Simulation summary

Within transition-state theory on rev-vdW-DF2//r²SCAN+rVV10, the reaction SiH2Cl2(g) → SiH2Cl* + Cl* (dissociative adsorption; SiH2Cl goes to the Ge atom and Cl to the B atom) at the two atoms of one dimer (bare Ge and bare B) on H-terminated Ge(001)-(2×1) except at the reaction site (surface supercell of 2.56 nm²) (remark: r2SCAN+rVV10 missed its lab check on barriers) is found to have a log10 r (r in s⁻¹ per free site), from the gas phase at 1 Torr and 300 °C of 0.4, a log10 r (r in s⁻¹ per free site), from the gas phase at 1 Torr and 400 °C of 0.5, a log10 r (r in s⁻¹ per free site), from the gas phase at 1 Torr and 500 °C of 0.7, a base-10 logarithm of the rate constant (s⁻¹) at 300 °C, with the adsorbed state as the initial state of 8.5, a base-10 logarithm of the rate constant (s⁻¹) at 400 °C, with the adsorbed state as the initial state of 9.0 and a base-10 logarithm of the rate constant (s⁻¹) at 500 °C, with the adsorbed state as the initial state of 9.3. Within transition-state theory on rev-vdW-DF2//r²SCAN+rVV10, the etch step CHF3(g) → CHF2 (on 1 P) + F (on 1 In) (CHF3 breaking its C-F bond) on clean (110) surface of InP (cell area 1.47 nm²) (remark: not checked against measurements) is found to have a log10 r (r in s⁻¹ per free site) from the gas phase at 1 Torr, 25 °C of -14.8, a log10 r (r in s⁻¹ per free site) from the gas phase at 1 Torr, 250 °C of -7.7, a log10 r (r in s⁻¹ per free site) from the gas phase at 1 Torr, 600 °C of -3.6, a base-10 logarithm of the forward rate constant in s⁻¹ at 25 °C, with the adsorbed state as the initial state of -8.3, a base-10 logarithm of the forward rate constant in s⁻¹ at 250 °C, with the adsorbed state as the initial state of 0.2 and a base-10 logarithm of the forward rate constant in s⁻¹ at 600 °C, with the adsorbed state as the initial state of 4.8. Within transition-state theory on RPBE//r²SCAN+rVV10, the ligand transfer F* + SiCl4 → Cl* + SiFCl3, which hands Cl to a top Al atom (originally bonded to 5 F) on α-AlF3(11-20) surface (cell area 1.39 nm²) (remark: r2SCAN+rVV10 missed its lab check on barriers) is found to have a log10 r (r in s⁻¹ per free site) from the gas phase at 1 Torr, 150 °C of -13.7, a log10 r (r in s⁻¹ per free site) from the gas phase at 1 Torr, 250 °C of -11.1 and a log10 r (r in s⁻¹ per free site) from the gas phase at 1 Torr, 350 °C of -9.3. Within transition-state theory on HSE06-D3(BJ)//r²SCAN+rVV10, the etch step (*C)3CH + HF(g) → (*C)3CF + H2(g) (HF replacing H) on diamond(111) surface with a full monolayer of H, one per top C atom (in-plane cell area of 0.88 nm²) (remark: r2SCAN+rVV10 missed its lab check on barriers) is found to have a log₁₀ of the barrier-crossing rate (s⁻¹ per free site) from the gas phase at 25 °C and 1 Torr of -56.1, a log₁₀ of the barrier-crossing rate (s⁻¹ per free site) from the gas phase at 250 °C and 1 Torr of -30.3, a log₁₀ of the barrier-crossing rate (s⁻¹ per free site) from the gas phase at 600 °C and 1 Torr of -16.3 and a log10 of the forward rate constant (s⁻¹) at 25 °C, starting from the adsorbed reactant of -49.5. The reaction O-AlMe(OiPr)* + H2O2 → O-Al(OMe)(OiPr)* + H2O (oxidant's insertion; following O-H* + AlMe2(OiPr) → O-AlMe(OiPr)* + CH4; the grafted Al is bonded to one O and one OH of the surface) on α-cristobalite SiO2(101) with 4.9 single silanols per nm² (1.63 nm² cell) was studied in transition-state theory on HSE06-D3(BJ)//r²SCAN+rVV10 (remark: not checked against measurements), where its log10 of the barrier-crossing rate in s⁻¹ per vacant site from the gas phase at 100 °C and 1 Torr equals -8.0, its log10 of the barrier-crossing rate in s⁻¹ per vacant site from the gas phase at 200 °C and 1 Torr equals -5.7, its log10 of the barrier-crossing rate in s⁻¹ per vacant site from the gas phase at 300 °C and 1 Torr equals -4.2, its log10 of the barrier-crossing rate in s⁻¹ per vacant site from the gas phase at 400 °C and 1 Torr equals -3.1, its log_10 k(100 °C) for barrier crossing by the adsorbed reactant (k in s⁻¹) equals -6.6 and its log_10 k(200 °C) for barrier crossing by the adsorbed reactant (k in s⁻¹) equals -2.2. Within transition-state theory on HSE06-D3(BJ)//r²SCAN+rVV10, the etch step (*N)2SiF2 + HF(g) → (*N)SiF3 + *NH (HF breaking the Si-N back bond, with a neighbouring group of the surface as the proton's relay; once the site has reacted with 1 HF) on a-Si3N4 surface at coverages of 4.3 nm⁻² for NH2 and 4.3 nm⁻² for NH (Si center, neighbors before reaction F (1.59 Å), F (1.60 Å), N (1.72 Å) and N (1.73 Å), scission of the 1.73 Å bond, 1.16 nm² cell) (remark: r2SCAN+rVV10 missed its lab check on barriers; its edge-sharing tetrahedra may be unusually reactive; one patch of a glass that a learned potential made; one site of one small amorphous model; the surface is metastable, as it has a lower form) is found to have a log₁₀ of the barrier-crossing rate (s⁻¹ per free site) from the gas phase at 250 °C and 1 Torr of -0.6, a log₁₀ of the barrier-crossing rate (s⁻¹ per free site) from the gas phase at 600 °C and 1 Torr of 1.0, a log10 of the forward rate constant (s⁻¹) at 25 °C, starting from the adsorbed reactant of -5.8, a log10 of the forward rate constant (s⁻¹) at 250 °C, starting from the adsorbed reactant of 2.5 and a log10 of the forward rate constant (s⁻¹) at 600 °C, starting from the adsorbed reactant of 6.9. The etch step CHF3(g) → CHF2 (on 1 P) + F (on 1 Ga) (CHF3 breaking its C-F bond) on bare GaP(110) (1.25 nm² cell) was studied in transition-state theory on ωB97M-V//r²SCAN+rVV10 (remark: not checked against measurements), where its log10 r (r in s⁻¹ per free site) from the gas phase at 1 Torr, 25 °C equals -18.1, its log10 r (r in s⁻¹ per free site) from the gas phase at 1 Torr, 250 °C equals -9.7, its log10 r (r in s⁻¹ per free site) from the gas phase at 1 Torr, 600 °C equals -4.9, its base-10 logarithm of the forward rate constant in s⁻¹ at 25 °C, with the adsorbed state as the initial state equals -13.1, its base-10 logarithm of the forward rate constant in s⁻¹ at 250 °C, with the adsorbed state as the initial state equals -2.6 and its base-10 logarithm of the forward rate constant in s⁻¹ at 600 °C, with the adsorbed state as the initial state equals 3.1. The etch step CH3Cl(g) → CH3 (on 1 O) + Cl (on 1 W) (CH3Cl breaking its C-Cl bond) on clean (001)-oriented slab of monoclinic WO3 (cell area 1.08 nm²) was studied in transition-state theory on RPBE//r²SCAN+rVV10 (remark: not checked against measurements), where its log10 r (r in s⁻¹ per free site) from the gas phase at 1 Torr, 25 °C equals -35.5. The etch step *Ga + *AsH2 + HCl(g) → *Ga-Cl + AsH3(g) (HCl turning AsH2 into AsH3, with its Cl going to Ga; once the site has reacted with 2 HCl) on bare In0.5Ga0.5As(110) slab (in-plane cell area of 1.46 nm²) was studied in transition-state theory on RPBE//r²SCAN+rVV10 (remark: not checked against measurements; a barrierless path may exist; a lower path may exist; the alloy is an ordered stand-in), where its log₁₀ of the barrier-crossing rate (s⁻¹ per free site) from the gas phase at 25 °C and 1 Torr equals -5.0, its log₁₀ of the barrier-crossing rate (s⁻¹ per free site) from the gas phase at 250 °C and 1 Torr equals -1.5 and its log₁₀ of the barrier-crossing rate (s⁻¹ per free site) from the gas phase at 600 °C and 1 Torr equals 0.5. The reaction NH2* + H2S → SH* + NH3 (surface group's replacement) on amorphous Si2N2O with 1.7 NH2, 3.4 OH and 3.4 NH per nm² (simulation cell of area 1.18 nm²) was studied in transition-state theory on HSE06-D3(BJ)//r²SCAN+rVV10 (remark: not checked against measurements; a higher saddle may lie on the way; its edge-sharing tetrahedra may be unusually reactive; one patch of a glass that a learned potential made), where its log10 of the barrier-crossing rate in s⁻¹ per vacant site from the gas phase at 100 °C and 1 Torr equals -1.1, its log10 of the barrier-crossing rate in s⁻¹ per vacant site from the gas phase at 200 °C and 1 Torr equals -0.5, its log10 of the barrier-crossing rate in s⁻¹ per vacant site from the gas phase at 300 °C and 1 Torr equals -0.1, its log10 of the barrier-crossing rate in s⁻¹ per vacant site from the gas phase at 400 °C and 1 Torr equals 0.1, its log_10 k(100 °C) for barrier crossing by the adsorbed reactant (k in s⁻¹) equals 3.2 and its log_10 k(200 °C) for barrier crossing by the adsorbed reactant (k in s⁻¹) equals 4.9. Within transition-state theory on rev-vdW-DF2//r²SCAN+rVV10, the reaction SiHCl3(g) → SiHCl2* + Cl* (dissociative adsorption; SiHCl2 goes to the Ge atom and Cl to the Ga atom) at the two atoms of one dimer (bare Ge and bare Ga) on otherwise H-covered Ge(001)-2×1 (2.56 nm² cell) (remark: r2SCAN+rVV10 missed its lab check on barriers) is found to have a log10 r (r in s⁻¹ per free site), from the gas phase at 1 Torr and 300 °C of -0.7, a log10 r (r in s⁻¹ per free site), from the gas phase at 1 Torr and 400 °C of -0.4, a log10 r (r in s⁻¹ per free site), from the gas phase at 1 Torr and 500 °C of -0.2, a base-10 logarithm of the rate constant (s⁻¹) at 300 °C, with the adsorbed state as the initial state of 7.3, a base-10 logarithm of the rate constant (s⁻¹) at 400 °C, with the adsorbed state as the initial state of 8.0 and a base-10 logarithm of the rate constant (s⁻¹) at 500 °C, with the adsorbed state as the initial state of 8.5. Within transition-state theory on rev-vdW-DF2//r²SCAN+rVV10, the etch step CHF3(g) → CHF (on 1 Ni) + 2 F (each on 1 Al) (CHF3 breaking its C-F bond) on clean (110) surface of NiAl (cell area 0.92 nm²) (remark: not checked against measurements; its electronic state is in doubt) is found to have a log10 r (r in s⁻¹ per free site) from the gas phase at 1 Torr, 25 °C of -10.4, a log10 r (r in s⁻¹ per free site) from the gas phase at 1 Torr, 250 °C of -4.2, a log10 r (r in s⁻¹ per free site) from the gas phase at 1 Torr, 600 °C of -0.7, a base-10 logarithm of the forward rate constant in s⁻¹ at 25 °C, with the adsorbed state as the initial state of -2.4 and a base-10 logarithm of the forward rate constant in s⁻¹ at 250 °C, with the adsorbed state as the initial state of 4.4. Within transition-state theory on r²SCAN+rVV10, the etch step CCl4(g) → CCl3 (near the surface, with no covalent bond to it) + Cl (on 1 Zn), where the CCl3 is held as a cation (CCl4 breaking its C-Cl bond) on bare ZnS(110) (zinc-blende phase) (cell area 1.22 nm²) (remark: not checked against measurements; the saddle may be that of another motion) is found to have a log10 r (r in s⁻¹ per free site) from the gas phase at 1 Torr, 25 °C of -6.8, a log10 r (r in s⁻¹ per free site) from the gas phase at 1 Torr, 250 °C of -2.8, a log10 r (r in s⁻¹ per free site) from the gas phase at 1 Torr, 600 °C of -0.5, a base-10 logarithm of the forward rate constant in s⁻¹ at 25 °C, with the adsorbed state as the initial state of -3.6, a base-10 logarithm of the forward rate constant in s⁻¹ at 250 °C, with the adsorbed state as the initial state of 3.6 and a base-10 logarithm of the forward rate constant in s⁻¹ at 600 °C, with the adsorbed state as the initial state of 7.5. The reaction GeH3SiH3(g) → GeH2SiH3* + H* (dissociative adsorption) at the two atoms of one dimer (bare Si and bare Si) on otherwise Cl-covered Si(001)-2×1 (2.36 nm² cell) was studied in transition-state theory on RPBE//r²SCAN+rVV10 (remark: r2SCAN+rVV10 missed its lab check on barriers), where its log10 of the barrier-crossing rate in s⁻¹ per vacant site from the gas phase at 400 °C and 1 Torr equals -1.1, its log10 of the barrier-crossing rate in s⁻¹ per vacant site from the gas phase at 600 °C and 1 Torr equals -0.4, its log10 of the barrier-crossing rate in s⁻¹ per vacant site from the gas phase at 800 °C and 1 Torr equals 0.0 and its log10 of the barrier-crossing rate in s⁻¹ per vacant site from the gas phase at 1000 °C and 1 Torr equals 0.3. The etch step CCl4(g) → CCl3 (on 2 Ni) + Cl (on 1 Ni), where the CCl3 is held only through its Cl, with no bond from its C to the surface (CCl4 breaking its C-Cl bond) on clean (100) surface of NiO (cell area 1.38 nm²) was studied in transition-state theory on r²SCAN+rVV10 (remark: not checked against measurements; a spin crossing wasn't calculated; no Hubbard U), where its log10 r (r in s⁻¹ per free site) from the gas phase at 1 Torr, 250 °C equals 4.1, its log10 r (r in s⁻¹ per free site) from the gas phase at 1 Torr, 600 °C equals 3.6, its base-10 logarithm of the forward rate constant in s⁻¹ at 25 °C, with the adsorbed state as the initial state equals 3.4, its base-10 logarithm of the forward rate constant in s⁻¹ at 250 °C, with the adsorbed state as the initial state equals 7.7 and its base-10 logarithm of the forward rate constant in s⁻¹ at 600 °C, with the adsorbed state as the initial state equals 10.1. Within transition-state theory on RPBE//r²SCAN+rVV10, the etch step (*Ge)(*Si)GeF2 + HF(g) → (*Ge)GeF3 + *SiH (HF breaking the Ge-Si back bond; once the site has reacted with 1 F2) on (100) surface of Si0.5Ge0.5 in the 2×1 reconstruction with one F at each end of every dimer (at the Ge that loses its 2.40 Å bond, starting from F at 1.72 and 1.78 Å, Si at 2.40 Å and Ge at 2.43 Å, 1.22 nm² surface cell) (remark: r2SCAN+rVV10 missed its lab check on barriers; one random arrangement of the alloy) is found to have a log₁₀ of the barrier-crossing rate (s⁻¹ per free site) from the gas phase at 25 °C and 1 Torr of -25.6, a log₁₀ of the barrier-crossing rate (s⁻¹ per free site) from the gas phase at 250 °C and 1 Torr of -13.5 and a log₁₀ of the barrier-crossing rate (s⁻¹ per free site) from the gas phase at 600 °C and 1 Torr of -6.9. The etch step (*Ge)2(*GeH)GeCl + HCl(g) → (*Ge)2GeCl2 + *GeH2 (HCl breaking the Ge-Ge dimer bond) on Ge(100)-2×1 with the dangling bond of every dimer atom saturated by one H (in-plane cell area of 1.28 nm²) was studied in transition-state theory on HSE06-D3(BJ)//r²SCAN+rVV10 (remark: r2SCAN+rVV10 missed its lab check on barriers), where its log₁₀ of the barrier-crossing rate (s⁻¹ per free site) from the gas phase at 25 °C and 1 Torr equals -19.0, its log₁₀ of the barrier-crossing rate (s⁻¹ per free site) from the gas phase at 250 °C and 1 Torr equals -9.5, its log₁₀ of the barrier-crossing rate (s⁻¹ per free site) from the gas phase at 600 °C and 1 Torr equals -4.3, its log10 of the forward rate constant (s⁻¹) at 25 °C, starting from the adsorbed reactant equals -14.0, its log10 of the forward rate constant (s⁻¹) at 250 °C, starting from the adsorbed reactant equals -2.7 and its log10 of the forward rate constant (s⁻¹) at 600 °C, starting from the adsorbed reactant equals 3.3. Within transition-state theory on rev-vdW-DF2//r²SCAN+rVV10, the reaction PH3(g) + CH3* → PH2* + CH4(g) (exchange with a surface group; the molecule's H atom bonds to the surface group's C atom, and the rest of the molecule stays on the surface) at a surface In atom on otherwise clean InSb(110) surface (with an H-terminated Sb neighbour, 1.80 nm² supercell) (remark: not checked against measurements) is found to have a log10 r (r in s⁻¹ per free site), from the gas phase at 1 Torr and 300 °C of -3.1, a log10 r (r in s⁻¹ per free site), from the gas phase at 1 Torr and 400 °C of -2.3, a log10 r (r in s⁻¹ per free site), from the gas phase at 1 Torr and 500 °C of -1.8, a base-10 logarithm of the rate constant (s⁻¹) at 300 °C, with the adsorbed state as the initial state of 2.6, a base-10 logarithm of the rate constant (s⁻¹) at 400 °C, with the adsorbed state as the initial state of 3.9 and a base-10 logarithm of the rate constant (s⁻¹) at 500 °C, with the adsorbed state as the initial state of 4.9. Within transition-state theory on HSE06-D3(BJ)//r²SCAN+rVV10, the reaction O-AlMeCl* + H2O → O-AlCl(OH)* + CH4 (co-reactant's ligand exchange; following O-H* + AlMe2Cl → O-AlMeCl* + CH4; the grafted Al is bonded to one O and one OH of the surface) on hydroxylated HfO2 (monoclinic) (-111), 2.3 terminal + 2.3 bridging OH/nm^2 (surface supercell of 1.31 nm²) (remark: r2SCAN+rVV10 missed its lab check on barriers; a higher saddle may lie on the way; a lower path may exist; the barrier may be largely the molecule's release from another site) is found to have a log10 r (r in s⁻¹ per free site), from the gas phase at 1 Torr and 400 °C of -1.5, a base-10 logarithm of the rate constant (s⁻¹) at 100 °C, with the adsorbed state as the initial state of -10.3, a base-10 logarithm of the rate constant (s⁻¹) at 200 °C, with the adsorbed state as the initial state of -5.4, a base-10 logarithm of the rate constant (s⁻¹) at 300 °C, with the adsorbed state as the initial state of -2.2 and a base-10 logarithm of the rate constant (s⁻¹) at 400 °C, with the adsorbed state as the initial state of 0.1. Within transition-state theory on RPBE//r²SCAN+rVV10, the etch step CH3Cl(g) → CH3 (on 1 As) + Cl (on 1 In) (CH3Cl breaking its C-Cl bond) on bare InAs(110) slab (in-plane cell area of 1.57 nm²) (remark: not checked against measurements) is found to have a log₁₀ of the barrier-crossing rate (s⁻¹ per free site) from the gas phase at 25 °C and 1 Torr of -11.0, a log₁₀ of the barrier-crossing rate (s⁻¹ per free site) from the gas phase at 250 °C and 1 Torr of -5.3 and a log₁₀ of the barrier-crossing rate (s⁻¹ per free site) from the gas phase at 600 °C and 1 Torr of -2.1. The reaction O-H* + SiMeCl3 → O-SiMeCl2* + HCl (first ligand exchange) on hydroxylated α-Al2O3 (0001) with a bridging OH density of 15.3 nm⁻² (simulation cell of area 1.37 nm²) was studied in transition-state theory on rev-vdW-DF2//r²SCAN+rVV10 (remark: r2SCAN+rVV10 missed its lab check on barriers), where its log10 of the barrier-crossing rate in s⁻¹ per vacant site from the gas phase at 100 °C and 1 Torr equals -7.1, its log10 of the barrier-crossing rate in s⁻¹ per vacant site from the gas phase at 200 °C and 1 Torr equals -5.5, its log10 of the barrier-crossing rate in s⁻¹ per vacant site from the gas phase at 300 °C and 1 Torr equals -4.4, its log10 of the barrier-crossing rate in s⁻¹ per vacant site from the gas phase at 400 °C and 1 Torr equals -3.6, its log_10 k(100 °C) for barrier crossing by the adsorbed reactant (k in s⁻¹) equals -1.1 and its log_10 k(200 °C) for barrier crossing by the adsorbed reactant (k in s⁻¹) equals 1.7. Within transition-state theory on rev-vdW-DF2//r²SCAN+rVV10, the reaction Si3H8(g) → SiH(SiH3)2* + H* (dissociative adsorption; SiH(SiH3)2 goes to the Ge atom and H to the Sn atom) at the two atoms of one dimer (bare Ge and bare Sn) on otherwise H-covered Ge(001)-2×1 (2.56 nm² cell) (remark: r2SCAN+rVV10 missed its lab check on barriers; a lower path may exist) is found to have a log10 r (r in s⁻¹ per free site), from the gas phase at 1 Torr and 300 °C of -1.5, a log10 r (r in s⁻¹ per free site), from the gas phase at 1 Torr and 400 °C of -1.1, a log10 r (r in s⁻¹ per free site), from the gas phase at 1 Torr and 500 °C of -0.8, a base-10 logarithm of the rate constant (s⁻¹) at 300 °C, with the adsorbed state as the initial state of 6.1, a base-10 logarithm of the rate constant (s⁻¹) at 400 °C, with the adsorbed state as the initial state of 7.2 and a base-10 logarithm of the rate constant (s⁻¹) at 500 °C, with the adsorbed state as the initial state of 7.9. Within transition-state theory on HSE06-D3(BJ)//r²SCAN+rVV10, the ligand transfer F* + AlCl(CH3)2 → CH3* + AlFCl(CH3), which hands CH3 to a top Zr atom (originally bonded to 6 F) on β-ZrF4(-111) (1.80 nm² cell) (remark: r2SCAN+rVV10 missed its lab check on barriers; a higher saddle may lie on the way; a lower path may exist; the barrier may be largely the molecule's release from another site; the products lie above the transition state) is found to have a log10 r (r in s⁻¹ per free site) from the gas phase at 1 Torr, 350 °C of 3.8, a base-10 logarithm of the forward rate constant in s⁻¹ at 150 °C, with the adsorbed state as the initial state of 5.2, a base-10 logarithm of the forward rate constant in s⁻¹ at 250 °C, with the adsorbed state as the initial state of 6.4 and a base-10 logarithm of the forward rate constant in s⁻¹ at 350 °C, with the adsorbed state as the initial state of 7.2. Within transition-state theory on HSE06-D3(BJ)//r²SCAN+rVV10, the reaction CBr4(g) → CBr3* + Br* (dissociative adsorption) at two atoms of one trimer (bare As and bare As) on clean GaAs (111)B substrate with the (2×2) surface structure (surface supercell of 1.66 nm²) (remark: r2SCAN+rVV10 missed its lab check on barriers; a structure isn't fully relaxed; the path was followed in a higher electronic state; this method's largest rise lies between other states) is found to have a log10 r (r in s⁻¹ per free site), from the gas phase at 1 Torr and 400 °C of -4.0, a log10 r (r in s⁻¹ per free site), from the gas phase at 1 Torr and 550 °C of -2.8, a log10 r (r in s⁻¹ per free site), from the gas phase at 1 Torr and 700 °C of -2.0, a base-10 logarithm of the rate constant (s⁻¹) at 400 °C, with the adsorbed state as the initial state of 2.3, a base-10 logarithm of the rate constant (s⁻¹) at 550 °C, with the adsorbed state as the initial state of 4.3 and a base-10 logarithm of the rate constant (s⁻¹) at 700 °C, with the adsorbed state as the initial state of 5.7.